Task: estimate the LAK result for Al on Ti's site in a stack of amorphous HfO₂ between TiN(001) electrodes (in the electrode's outer plane at interface 1, at a site bonded to 5 N + 1 O, 8.6×10¹³ per cm²) (remark: one site in one model; not checked against measurements).
Answer: formation energy at the electrode's Fermi level (against fcc Al and hcp Ti) 1.51 eV

Q: What does HSE06 give for C on N's site in a stack of monoclinic ZrO2(010) between TiN(001) electrodes with 5.5 more O per nm² (in the electrode's outer plane at interface 1, at a site bonded to 5 Ti, 9.2×10¹³ per cm²) (remark: one site in one model; not checked against measurements)?
A: The formation energy at the electrode's Fermi level (against graphite and N2 molecules) is 2.17 eV.

Task: estimate the HSE06 result for hydrogen interstitial in an molybdenum(110)/amorphous Al₂O₃/molybdenum(110) stack (5.9 Å from the electrode's outer plane at interface 1, in the amorphous Al2O3, 8.9×10¹³ per cm²) (remark: one site in one model; only one void was searched; not checked against measurements).
Answer: formation energy at the electrode's Fermi level (against H2 molecules) 0.42 eV

Q: What does HSE06 give for an O vacancy in a stack of amorphous HfO2 between TaN(001) electrodes (7.7 Å from the electrode's outer plane at interface 1, in the amorphous HfO2, at a site bonded to 4 Hf, 8.0×10¹³ per cm²) (remark: one site in one model; only metastable here; not checked against measurements)?
A: The formation energy at the electrode's Fermi level (against O2 molecules) is 6.26 eV, the scavenging energy to move this site's O into the electrode (negative if favourable) (between the electrode's inner atoms) is 5.73 eV, the scavenging energy to move this site's O into the electrode (negative if favourable) (in a vacancy of N that the electrode already has) is 4.73 eV and the energy to move this site's O to the nearer interface (negative if favourable) is 1.22 eV.

Q: What does PBEsol give for F on O's site in a stack of orthorhombic Hf0.5Zr0.5O2 between W(001) electrodes with 6.0 more O per nm² (2.4 Å from the electrode's outer plane at interface 1, at a site bonded to 1 W + 2 Zr, 7.5×10¹³ per cm²) (remark: one site in one model; not checked against measurements)?
A: The formation energy at the electrode's Fermi level (against F2 molecules and O2 molecules) is -0.15 eV.

Q: What does LAK give for H on O's site in a stack of orthorhombic Hf0.5Zr0.5O2 between TiN(111) electrodes with 5.6 more O per nm² (1.2 Å from the electrode's outer plane at interface 2, at a site bonded to 3 Ti + 1 Zr, 6.3×10¹³ per cm²) (remark: one site in one model; not checked against measurements)?
A: The formation energy at the electrode's Fermi level (against H2 molecules and O2 molecules) is 5.29 eV.

Task: estimate the r2SCAN result for O_i in a supercell of m-HfO₂(001) between Ti₃AlC(001) electrode slabs (7.6 Å from the electrode's outer plane at interface 1, in the monoclinic HfO2, 7.5×10¹³ per cm²) (remark: one site in one model; the defect moves or rebonds away from this site; a lone defect's would differ; far spins add noise; only one void was searched; not checked against measurements).
Answer: formation energy at the electrode's Fermi level (against O2 molecules) -4.90 eV

Q: What does r2SCAN give for an extra O atom at an interstitial site in a stack of monoclinic HfO₂(010) between W(110) electrodes (10.2 Å from the electrode's outer plane at interface 2, in the monoclinic HfO2, 9.4×10¹³ per cm²) (remark: one site in one model; a lone defect's would differ; only one void was searched; not checked against measurements)?
A: The formation energy at the electrode's Fermi level (against O2 molecules) is -1.65 eV.